DFT results

- Janus PtSSe (No. 156), isolated sheet, 1 layer: rev-vdW-DF2 (remark: doubtful) ionization potential 5.7 eV
- Sc2TeSe (P3m1): PBE+D3(BJ) lattice constant a 3.845 Å, lattice constant c 22.37 Å